r2SCAN + harmonic transition-state theory gives V_O defect in the interface region of a-ZrO2 on a-SiO2 (0.3 Å into the amorphous ZrO2 from interface 1, total charge +1, reaction: H in the O vacancy → the vacancy + H on a nearby anion) (remark: one path at one site in one model; may include a change elsewhere in the stack; only H's modes are counted; no tunnelling; not checked against measurements) a hydrogen-to-deuterium isotope effect on the forward reaction rate at 125 °C of 2.1 and a hydrogen-to-deuterium isotope effect on the forward reaction rate at 400 °C of 1.7.